First-principles data

We ran HSE06@PBE on hafnium germanate (Cmmm) and found that its calculated band gap is 3.44 eV.
We ran r²SCAN on a (010) slab of TlAgTe (Pnma) (7.3 Å thin film) and found that its calculated band gap is 0.92 eV.